First-principles data

formula & symmetry & method & E$_{form}$ [eV/atom] \\
\hline
Zr$_{2}$NbIr$_{9}$ & P4/mmm, No. 123 & DFT (r2SCAN) & -0.77 \\